Formula & Symmetry & System & Theory & Remark & Result \\
\hline
Th4N4Br3Cl & I4mm & - & PET-MAD-S 1.6 (machine-learned potential) & - & volume per atom 21.2 Å3/atom \\
BaMg2Zn & R3m & - & MACE-MPA-0 (machine-learned potential) & - & C44 14.88 GPa; Hill-averaged Poisson ratio 0.264; polycrystalline longitudinal sound velocity 3.529 km/s; vt (polycrystal) 1.997 km/s; Debye temperature derived from elastic moduli 209.4 K \\
Mg3Pt2Au & P4/mmm & - & PET-OMat-S (machine-learned potential) & - & heat of formation -0.77 eV per atom \\
rhombohedral Al3B2P3As2 & R3m, rhombohedral & - & PBEsol & - & volume per atom 17.6 Å3/atom \\
Cs2GaCl5 & I4mm & - & HSE06 & - & computed band gap 4.93 eV \\
Sn2GeSi & Pmm2 & -2.25% uniaxial strain along [010], other dimensions held & SevenNet-0 (machine-learned potential) & doubtful: it relaxed to a cell whose proportions differ from the given one's by over 8% & E_strain 3.405 meV/atom; longitudinal stress in uniaxial tension (+) or compression (−) -1.683 GPa \\
rhombohedral NaSnCl3 & R3c, rhombohedral & - & PBEsol & - & Debye temperature derived from elastic moduli 132.0 K \\
Pb2In2O5 & P4/mmm & - & PBEsol & without LO-TO splitting & highest optical phonon frequency at Γ 696 cm⁻¹ \\
GeSe2 & P63mc & -1.5% biaxial strain in the (0001) plane & r2SCAN+rVV10 & without LO-TO splitting & highest optical phonon frequency at Γ 307 cm⁻¹ \\
cubic W & Im-3m, cubic & +1% uniaxial strain along [111], other dimensions held & EAM (force field) & - & E_strain 2.435 meV/atom; longitudinal stress in uniaxial tension (+) or compression (−) 5.045 GPa \\
IrCoNi2Si2 & P4mm & - & HSE06 & doubtful: the run may have ended in a false, metastable or unconverged electronic or spin state & minimum optical phonon frequency ω_min at the Γ point (imaginary modes negative) -491.7 cm⁻¹ \\
Lu4Ti2MgZnN2 & I4/mmm & - & r2SCAN & - & volume per atom 18.1 Å3/atom \\
cubic Ba2TiSnSe6 & Fm-3m, cubic & - & HSE06 & without LO-TO splitting & highest optical phonon frequency at Γ 244 cm⁻¹ \\
HfZr3Mo4N4 & I4mm & - & r2SCAN & - & minimum optical phonon frequency ω_min at the Γ point (imaginary modes negative) 128.5 cm⁻¹ \\
cubic CuSn2 & Fm-3m, cubic & - & LDA+SOC & - & volume per atom 21.2 Å3/atom \\
hexagonal BaCdSn & P6_3/mmc, hexagonal & - & WC & - & volume per atom 32.0 Å3/atom \\